crystal, system, functional, remark, "intrinsic coercive field from the maximum slope of the switching path, forward [MV/cm]", "intrinsic coercive field from the maximum slope of the switching path, backward [MV/cm]"
"wurtzite AlN:Mg,Hf (25 cation% Mg, 25 cation% Hf, dopants filling adjacent basal cation planes sequentially)", "no applied stress, Al₂₄Mg₁₂Hf₁₂N₄₈ supercell, polarization reversed uniformly by way of the layered hexagonal phase", r²SCAN, the same calculation in r2SCAN+rVV10 missed its lab check; real films switch at far lower fields, 12.4, 12.4